DFT results

cesium rubidium potassium sulfide (CsRb₂KS₄) (space group Pmm2)
functional: evGW0 from r2SCAN
E_g^dir (evGW₀): 4.61 eV

MgBa₂B₆O₁₂ (space group R3̄)
functional: evGW0 from r2SCAN
E_g^dir (evGW₀): 9.28 eV